First-principles data

* intermetallic YNiIr2Al4 [#166]: r²SCAN formation energy from the elements -0.81 eV atom⁻¹
* Np2H2IBr3 [P3m1]: r2SCAN+rVV10 formation energy from the elements -1.47 eV atom⁻¹
* intermetallic TiFeNiPt [#47]: r²SCAN PDOS(EF) of titanium 3d orbitals per eV per atom of Ti 0.38, PDOS(EF) of iron 3d orbitals per eV per atom of Fe 0.49, PDOS(EF) of nickel 3d orbitals per eV per atom of Ni 0.26, PDOS(EF) of platinum 5d orbitals per eV per atom of Pt 0.087
* Ba2CeUAs4 (barium cerium uranium arsenide) [#10]: r2SCAN+rVV10 shortest U–As bond length 2.89 Å, shortest Ce–As bond length 2.98 Å, shortest Ba–As bond length 3.29 Å